CdTe (space group F-43m, #216), 90° Shockley partial, Burgers vector 1/6⟨112⟩, line along ⟨110⟩, glide plane (111), core structure: glide set, unreconstructed, dipole array with cores 22 Å apart; dielectric-dependent r2SCAN hybrid on r2SCAN geometries (remark: the same calculation in HSE06 missed its lab check; the cell has little or no gap, so it may not be converged); highest occupied electronic state of the two cores, referenced to the bulk valence band edge (bulk Eg = 1.82 eV) 1.15 eV; lowest unoccupied level relative to the bulk VBM (over both cores, bulk band gap 1.82 eV) 1.63 eV
Ge (space group Fd-3m), perfect screw dislocation, Burgers vector 1/2⟨110⟩, line along ⟨110⟩, core structure: glide set, reconstructed with a double period, dipole array with cores 20 Å apart; HSE06 on r2SCAN geometries (remark: this method missed its lab check); highest occupied level relative to the bulk VBM (bulk band gap 0.77 eV) 0.17 eV; lowest unoccupied level relative to the bulk VBM (bulk band gap 0.77 eV) 0.42 eV
GaN (space group P6₃mc, #186), basal 30° Shockley partial, Burgers vector 1/3⟨1-100⟩, line along ⟨11-20⟩, glide plane (0001), core structure: Ga core: glide set, with its core atoms paired along the line; N core: glide set, unreconstructed, dipole array with cores 15 Å apart; dielectric-dependent r2SCAN hybrid on r2SCAN geometries (remark: the same calculation in HSE06 missed its lab check; the cell has little or no gap, so it may not be converged); highest occupied electronic state of the two cores, referenced to the bulk valence band edge (bulk Eg = 3.7 eV) 1.29 eV; lowest unoccupied level relative to the bulk VBM (over both cores, bulk band gap 3.7 eV) 2.39 eV
BAs (space group F-43m, #216), Lomer edge dislocation, Burgers vector 1/2⟨110⟩, line along ⟨110⟩, glide plane (001), core structure: 5/7 ring, dipole array with cores 16 Å apart; dielectric-dependent r2SCAN hybrid on r2SCAN geometries (remark: the same calculation in HSE06 missed its lab check; the crystal between the cell's cores is strongly sheared); highest occupied electronic state of the two cores, referenced to the bulk valence band edge (bulk Eg = 1.9 eV) 0.24 eV; lowest unoccupied level relative to the bulk VBM (over both cores, bulk band gap 1.9 eV) 1.36 eV
ZnTe (space group F-43m), 90° Shockley partial, Burgers vector 1/6⟨112⟩, line along ⟨110⟩, glide plane (111), core structure: glide set, unreconstructed, dipole array with cores 20 Å apart; r2SCAN (remark: the same calculation in HSE06 missed its lab check); highest occupied electronic state of the two cores, referenced to the bulk valence band edge (bulk Eg = 1.8 eV) 1.13 eV; lowest unoccupied level relative to the bulk VBM (over both cores, bulk band gap 1.8 eV) 1.54 eV
InP (space group F-43m, #216), perfect screw dislocation, Burgers vector 1/2⟨110⟩, line along ⟨110⟩, core structure: glide set, reconstructed with a double period, dipole array with cores 20 Å apart; dielectric-dependent r2SCAN hybrid on r2SCAN geometries (remark: the same calculation in HSE06 missed its lab check); highest occupied level relative to the bulk VBM (bulk band gap 1.5 eV) 0.14 eV; lowest unoccupied level relative to the bulk VBM (bulk band gap 1.5 eV) 1.39 eV
ZnSe (space group F-43m, #216), 90° Shockley partial, Burgers vector 1/6⟨112⟩, line along ⟨110⟩, glide plane (111), core structure: glide set, unreconstructed, dipole array with cores 19 Å apart; dielectric-dependent r2SCAN hybrid on r2SCAN geometries (remark: the same calculation in HSE06 missed its lab check); highest occupied electronic state of the two cores, referenced to the bulk valence band edge (bulk Eg = 2.83 eV) 1.50 eV; lowest unoccupied level relative to the bulk VBM (over both cores, bulk band gap 2.83 eV) 2.47 eV
GaP (space group F-43m, #216), perfect screw dislocation, Burgers vector 1/2⟨110⟩, line along ⟨110⟩, core structure: shuffle set, in the middle of a six-membered ring, dipole array with cores 19 Å apart; dielectric-dependent r2SCAN hybrid on r2SCAN geometries (remark: the same calculation in HSE06 missed its lab check); highest occupied level relative to the bulk VBM (bulk band gap 2.35 eV) 0.20 eV; lowest unoccupied level relative to the bulk VBM (bulk band gap 2.35 eV) 1.79 eV
ZnS (space group F-43m, #216), Lomer edge dislocation, Burgers vector 1/2⟨110⟩, line along ⟨110⟩, glide plane (001), lowest core structure found, dipole array with cores 19 Å apart; HSE06 on r2SCAN geometries (remark: this method missed its lab check; the crystal between the cell's cores is strongly sheared); highest occupied electronic state of the two cores, referenced to the bulk valence band edge (bulk Eg = 3.38 eV) 1.35 eV; lowest unoccupied level relative to the bulk VBM (over both cores, bulk band gap 3.38 eV) 2.93 eV